Computed values

When InGa3PNAs2 (Pmm2) (SL with (m, n) = (1, 1)) is calculated with PET-OMat-S (machine-learned potential), the shear sound speed (polycrystalline) is 2.331 km s⁻¹ and the Debye characteristic temperature from elastic data is 283.0 K.
We ran HLE16 on CsAlBiH (cesium aluminum bismuth hydride) (P3m1) and found that its effective mass of electrons is 0.09 m_0.
We ran PET-OMat-S (machine-learned potential) on LaAlY2Ag4 intermetallic (P4/nmm) (SL with (m, n) = (2, 2)) and found that its average volume per atom is 23.2 Å3/atom.
We ran r²SCAN on CsKRuI6 (cesium potassium ruthenium iodide) (R-3m) (SL with (m, n) = (2, 2)) and found that its total magnetic moment per atom is 0.22 μ_B/atom.
We ran WC on Fe2CoNi4W intermetallic (P4/mmm) (SL with (m, n) = (1, 1)) and found that its average DOS within approximately ±0.4 eV of the Fermi level is 0.922 states/eV per atom, its degree of spin polarisation around E_F is -49.41 % and its largest local spin magnetic moment μ_spin is 2.601 Bohr magnetons.
When zinc carbodiimide (R-3m) is calculated with AFQMC, the cohesive energy per atom is 4.700 eV/atom.
We ran PBEsol on Ca2Ni3CuGe2 (P3m1) and found that its bulk modulus B_0 is 78 GPa.
When YNiPtB2C (Cmme) (1 + 1 superlattice) is calculated with HISS+SOC, the calculated band gap E_g is 0.00 eV.
When LaZrCo2SiGe (P2/m) (SL with (m, n) = (1, 1)) is calculated with v2-sregTM, the average DOS within approximately ±0.4 eV of the Fermi level is 0.687 states/eV per atom.
When CsBaSb (cesium barium antimonide) (P6_3/mmc) is calculated with r²SCAN, the enthalpy of formation is -0.99 eV/atom.
When niobium disulphide (R-3m) is calculated with r2SCAN+D3(BJ), the average DOS within approximately ±0.4 eV of the Fermi level is 0.517 states/eV per atom.
We ran r²SCAN on ordered Ba0.5Sr0.5SnN2 (I-4) (SL with (m, n) = (1, 1)) and found that its average volume per atom is 17.8 Å3/atom.
When PdCu4Au2 (P-4m2) is calculated with r²SCAN, the enthalpy of formation is 0.01 eV/atom.
When CdHgTe2 (P3m1) (3 + 3 superlattice) is calculated with Stillinger-Weber (force field), the average volume per atom is 33.8 Å3/atom.
When ordered Ba0.5Sr0.5MgO4 (C2) (SL with (m, n) = (2, 2)) is calculated with MACE-MPA-0 (machine-learned potential), the average volume per atom is 13.4 Å3/atom.
When Mg2PdCu3 intermetallic (R-3m) is calculated with HSE06, the average DOS within approximately ±0.4 eV of the Fermi level is 0.236 states/eV per atom.